First-principles data

## orthorhombic MnFeN in Pmn2_1
r2SCAN meta-GGA results
density: 6.60 g/cm³
energy above competing phases: 129 meV/atom
cohesive energy: 4.49 eV/atom
states at Fermi level: 0.17 per eV per atom

## hexagonal SrRuO3 in P6_3/mmc
r2SCAN meta-GGA results
density: 6.22 g/cm³
energy above competing phases: 44 meV/atom
cohesive energy: 5.33 eV/atom
states at Fermi level: 0.27 per eV per atom
experimental value: SrRuO3 (orthorhombic perovskite, Pnma): density 6518 kg/m³